Calculated properties

B19 MoRh in No. 51 by DFT (PBEsol) => lowest optical phonon at the zone centre (negative if imaginary) 82.29 cm⁻¹
LaRu2P2 in No. 69 by HSE12s => density of states within about 0.4 eV of the Fermi level 0.376 states/eV per atom, highest zone-centre vibration of the computed cell 416.1 cm⁻¹